DFT results

Task: estimate the HSE result for substitutional Si on the B site in hexagonal BN (total spin moment of 0 μB in the +1 charge state and 1 μB in the 0 charge state) (remark: such energies were too low in their lab check).
Answer: vertical photoionization energy (electron release from charge 0) 3.90 eV and vertical emission energy if radiative (hole capture at charge 0) 1.64 eV